Calculated properties

formula & space group & theory & K0 [GPa] \\
\hline
As2 Nb1 P2 V1 & Cm & r2SCAN & 143 \\
Ag3 Cu1 Nb2 & P-6m2 & PBEsol & 165 \\
As1 P4 Sc5 & Immm & PBEsol & 102 \\
As3 Ge1 Sb1 Si1 Zn2 & P1 & MACE-MPA-0 (machine-learned potential) & 63 \\
Al2 Ir1 Pt1 & Cmme & PET-OMAD-S (machine-learned potential) & 199 \\
ZrPd3Si2 & P6/mmm & r2SCAN & 171 \\
As1 Ca4 Cl1 Se2 & I4/mmm & LDA & 51 \\
LaTe2 & Pmmn & PBEsol & 59 \\